Computed values

| Formula | System | Method | Remark | Energy barrier measured from the adsorbed state [eV] | Transition-state energy relative to the separated reactants [eV] | Backward barrier from the adsorbed products [eV] | ΔE‡_overall, largest rise from any state to a subsequent one, desorption step included [eV] |
|---|---|---|---|---|---|---|---|
| H/Si(001)-(2×1) with ε∥ = +3.0% | reaction Si2H6(g) + H* → SiH3* + SiH4(g) (exchange with a surface group; the molecule's Si atom gives one of its own H atoms to the leaving group, and takes the surface's) at a surface Si atom, 2.51 nm² cell | ωB97M-V//r²SCAN+rVV10 | not checked against measurements | 1.87 | 1.35 | 1.97 | 1.87 |